{"compound": "wurtzite aluminum nitride", "system": "boron–beryllium defect pair (B_Al–Be_Al), charge -1, atom: B with 4 N at 1.62 to 1.73 Å, part of the defect", "method": "r2SCAN ΔSCF", "remark": "such values missed their lab check, which had only other elements", "core-level B 1s binding-energy shift (relative to B on Al's site at charge 0) [eV]": -0.65, "initial-state part of the B 1s shift (relative to B on Al's site at charge 0) [eV]": -0.64, "final-state (screening) part of the B 1s shift (relative to B on Al's site at charge 0) [eV]": -0.01}
{"compound": "bare (10-10) facet of hexagonal wurtzite ZnO", "system": "B atom (in BCl2; bonded to 2 Cl, and to O of the surface) of reacted BCl3 (split into BCl2 (on O and Zn) and Cl (on Zn)), θ = 0.75 nm⁻²", "method": "PBEsol ΔSCF on r2SCAN+rVV10 geometries", "remark": "not checked against measurements; other products may be lower; less sure, as electrons probably drifted into a level that the hole pulls down", "core-level B 1s binding-energy shift (relative to B bonded to 3 Cl in gaseous BCl3) [eV]": -1.59}